crystal	space group	case	functional	remark	work function [eV]
As₄Ca₃Pd₂ (110) surface	C2/m, no. 12	8.1 Å thick film	r2SCAN+SOC	-	3.66
CuNb₂	-	(001)-oriented slab, ~9 Å thick, outermost Nb replaced by V	GGA-PBEsol	-	3.69
Rh₃W (101̄0) surface	P6₃/mmc, no. 194	14.1 Å thick film	r²SCAN	-	4.85
Ag₃Sn	-	(0001)-oriented slab, ~7 Å thick, outermost Sn replaced by Pb	r2SCAN+rVV10	-	4.41
Cu3InSe4	I-42m	(100) surface, 8.4 Å film	HISS	-	5.59
Nb3C2	R-3c	(0001) surface, 10.0 Å film	GGA-PBEsol	-	4.83
In₂Rh (101̄0) surface	P6̄2m, no. 189	12.8 Å thick film	HSE	-	4.03
AgAu₆Sn₈ (112̄0) surface	R3̄, no. 148	8.1 Å thick film	r2SCAN+SOC	-	4.37
Mo₃Ta₂ (0001) surface	R3̄m, no. 166	18.5 Å thick film	r²SCAN	-	3.80
CoCu₅Ni₂ (112̄0) surface	R3m, no. 160	3.7 Å thick film	r2SCAN+rVV10	-	4.42
Mo₃TaTi₂ (110) surface	P4mm, no. 99	8.9 Å thick film	r2SCAN+SOC	-	4.59
Al₃NiTi₂ (101̄0) surface	P6₃/mmc, no. 194	4.4 Å thick film	HSE12s	doubtful	4.24
NdSeF	P4/nmm	(100) surface, 4.0 Å film	GGA-PBEsol	-	5.28
CoLaSb₂ (100) surface	P4/nmm, no. 129	6.5 Å thick film	r²SCAN	-	3.96
C₃Hf₂V (110) surface	I4/mmm, no. 139	6.7 Å thick film	HSE12s+SOC	-	3.60
InLaPdPt (112̄0) surface	P6̄m2, no. 187	9.2 Å thick film	r2SCAN+SOC	-	3.64
Ba2Pt2In	C2/c	(100) surface, 10.1 Å film	HISS	-	2.34
Cu₃IrRh₃ (0001) surface	P6₃/m, no. 176	8.6 Å thick film	optB88-vdW	-	5.32
AlCoIrMn (110) surface	F4̄3m, no. 216	4.1 Å thick film	PBEsol+SOC	-	4.83
RhPtCu2	R3m	(11-20) surface, 8.0 Å film	HSE	-	4.56
SrCaNi3	P3m1	(11-20) surface, 4.0 Å film	r²SCAN	-	3.13
MgRhZnZr (110) surface	F4̄3m, no. 216	6.8 Å thick film	r²SCAN	-	3.93
BiF₂Sr₂ (101) surface	I4/mmm, no. 139	15.5 Å thick film	r2SCAN+SOC	doubtful	2.18
BaAuIn2Ge	I4mm	(100) surface, 4.7 Å film	r²SCAN	-	3.63